Calculated properties

Q: What does a mean-field microkinetic model on RPBE//rev-vdW-DF2 (worse than guessing on published processes) give for thermal ALD of Ni2Si on Ni-terminated δ-Ni2Si(100) (axes b < a < c) from Ni(tmeda)Cl2, then SiH2I2 (doses: 10 Pa for 2 s then 100 Pa for 10 s, with 5 s purges, tmeda: tetramethylethylenediamine) (remark: this model missed its lab check; growth from the precursor alone may be false; the model has no sink for the precursor's carbon, so any that stays limits growth; some by-products' volatility is assumed; the precursor may be bound too weakly, as this method favours another spin; saturation is unsure, as dense layers rebuild the surface; self-limited growth, off the film's composition; the amount may depend on the film's assumed reach)?
A: The net Ni GPC at 400 °C is 17 atoms/nm² and the net Si GPC at 400 °C is 25 atoms/nm².

Q: What does a mean-field microkinetic model on optB88-vdW//rev-vdW-DF2 (worse than guessing on published processes) give for the NiSi thermal ALD recipe (first pulse: Ni(acac)2, second pulse: SiH2Cl2, substrate: Ni/Si-terminated NiSi(111)) (doses: 10 Pa for 2 s then 100 Pa for 10 s, with 5 s purges, acac: acetylacetonate) (remark: this model missed its lab check; growth from the precursor alone may be false; the model has no sink for the precursor's carbon, so any that stays limits growth; some by-products' volatility is assumed; saturation is unsure, as dense layers rebuild the surface; no growth of NiSi, with solid C favoured; that may be false, as this functional puts deposition too far uphill; not yet steady)?
A: The net Ni GPC at 200 °C is 0.00 atoms/nm², the net Si GPC at 200 °C is 0.00 atoms/nm², the net Ni GPC at 300 °C is 0.00 atoms/nm² and the net Si GPC at 300 °C is 0.00 atoms/nm².

Q: What does a mean-field microkinetic model on r2SCAN+rVV10//rev-vdW-DF2 (worse than guessing on published processes) give for thermally driven ALD of NiSi2 on (111)-oriented, Si-terminated NiSi2 with the pulse sequence [Ni(acac)2] → SiH2I2 (doses: 10 Pa for 2 s then 100 Pa for 10 s, with 5 s purges, acac: acetylacetonate) (remark: this model missed its lab check; the model has no sink for the precursor's carbon, so any that stays limits growth; saturation is unsure, as dense layers rebuild the surface; no growth of NiSi2, with solid SiO2 favoured; that may be false, as this functional puts deposition too far uphill)?
A: The net Ni GPC at 100 °C is 0.00 atoms/nm², the net Si GPC at 100 °C is 0.00 atoms/nm², the net Ni GPC at 400 °C is 0.00 atoms/nm² and the net Si GPC at 400 °C is 0.00 atoms/nm².